formula  case  functional  remark  result
Al(acac)(CH₃)* → Al(CH₃)* + acac* on the Al/Ni-terminated NiAl(110) surface  acac: acetylacetonate  optB88-vdW//rev-vdW-DF2  this method puts whole depositions too far uphill  reaction energy with each species adsorbed separately 0.88 eV
O-site N dopant in amorphous InGaZnO (In/Ga/Zn = 2/1/3)  4-fold O site, pre-defect distances 1.94/1.97 Å to Zn and 2.12/2.27 Å to In  r2SCAN meta-GGA  a learned potential made the glass; not checked against measurements, and a related check on crystals missed; the RPA puts such levels lower in energy; one site in one model  transition level ε(+/−) measured down from the CBM 0.66 eV